Simulation summary

Compound, Symmetry, Theory, Remark, ΔH_mix relative to CdInPSe (R3m) and ZnInPSe (R3m) [meV per atom]
ZnCd2In3P3Se3, Cm, LDA, doubtful: it includes the strain energy of another functional's geometry, -2.124